Simulation summary

crystal  system  functional  remark  intensity-weighted mean harmonic frequency [cm⁻¹]  harmonic freq. (deuterated, H → D) [cm⁻¹]
α-cristobalite SiO2(101) with 4.9 single silanols per nm²  band of the antisymmetric deformation of CH3 bonded to O (4 modes per cell) at the reacting site after the step O-H* + SiPh(OMe)3 → O-SiPh(OMe)2* + MeOH, 1.6 nm² cell  r2SCAN+rVV10  such values missed their lab check in r2SCAN+rVV10; the product may have lower forms  1484  1070